Simulation summary

intermediate in the aqueous cleavage of the Si-Br bond of Si(SiH3)3-Br (a cluster model of silicon after a halogen's etch) by HO2⁻ (keeping its O-O bond), 3 further explicit waters, etchant at 1 mol/L, associative path; at this point: adduct by ωB97M-V/SMD//B3LYP-D4 → Wiberg bond index of the Si–Br bond to the leaving group 0.30, IAO partial charge of the central Si 0.33 e, leaving Br atom charge (IAO) -0.67 e, Wiberg bond index of the newly formed Si–O bond 0.45
intermediate in the aqueous cleavage of the Si-Br bond of SiH(SiH3)2-Br (a cluster model of silicon after a halogen's etch) by water, 3 further explicit waters, in pure water, associative path; at this point: adduct by ωB97M-V/SMD//B3LYP-D4 → Wiberg bond index of the Si–Br bond to the leaving group 0.33, IAO partial charge of the central Si 0.51 e, leaving Br atom charge (IAO) -0.69 e, Wiberg bond index of the newly formed Si–O bond 0.45
the intermediate in the aqueous cleavage of the Si-Br bond of SiH(SiH3)2-Br (a cluster model of silicon after a halogen's etch) by F⁻, 3 further explicit waters, etchant at 1 mol/L, associative path; at this point: adduct by ωB97M-V/SMD//B3LYP-D4 → Wiberg bond index of the Si–Br bond to the leaving group 0.22, IAO partial charge of the central Si 0.63 e, leaving Br atom charge (IAO) -0.71 e, Wiberg bond index of the newly formed Si–F bond 0.49
second transition state in the aqueous cleavage of the Si-Br bond of SiH(SiH3)2-Br (a cluster model of silicon after a halogen's etch) by acid hydrolysis with H3O⁺, 3 further explicit waters, etchant at 1 mol/L, associative path; at this point: Si-Br breaks and H transfer by ωB97M-V/SMD//B3LYP-D4 → Wiberg bond index of the Si–Br bond to the leaving group 0.19, IAO partial charge of the central Si 0.56 e, leaving Br atom charge (IAO) -0.66 e
aqueous SiH2(SiH3)-Br, before any attack on the bond shown by the dash by ωB97M-V/SMD//B3LYP-D4 → Wiberg bond index of the Si–Br bond to the leaving group 0.89, IAO partial charge of the central Si 0.54 e, leaving Br atom charge (IAO) -0.33 e, HOMO energy -9.959 eV, LUMO level (possibly a diffuse orbital) 0.653 eV